First-principles data

When W4Mo in Fmmm (+2.4% uniaxial strain along [010], other dimensions held) is calculated with EAM (force field), the lowest optical phonon frequency at Γ (imaginary shown as negative) is 76.12 cm⁻¹.
We ran r2SCAN on BaHBrCl in Pm (+1% equibiaxial strain in (001)) and found that its longest Ba bond length in the first coordination shell is 4.086 angstrom and its lattice strain Δd/d_0 of the (001) planes is -0.879 %.